Calculated properties

DFT-r2SCAN gives SrMg4Ag [Pmma, orthorhombic] a formation energy from the elements of -0.13 eV/atom.
DFT-r2SCAN gives Sc2Ru5ZnB2 [P4/mbm] a 3d orbital population per Sc atom (occupied states) of 1.8, a centroid of the occupied Sc 3d PDOS (EF = 0) of -2.21 eV, a 4d orbital population per Ru atom (occupied states) of 7.4, a centroid of the occupied Ru 4d PDOS (EF = 0) of -2.33 eV, a 3d orbital population per Zn atom (occupied states) of 9.9 and a centroid of the occupied Zn 3d PDOS (EF = 0) of -6.97 eV.
DFT-r2SCAN predicts that Sc6RuSb2 [P-62m] (remark: metallic, and in good metals electrons carry most of the heat) has a B/G of 1.92, a longitudinal speed of sound of 5.20 km s⁻¹, a transverse speed of sound of 2.89 km s⁻¹, an average elastic wave velocity vm of 3.21 km s⁻¹, a ΘD of 340 K and a theoretical minimum κL of 0.77 W/m-K.
r2SCAN+rVV10 gives Zn3(AsO4)2·8H2O [C2/m, monoclinic] an elastic stiffness C46 of -1.2 GPa.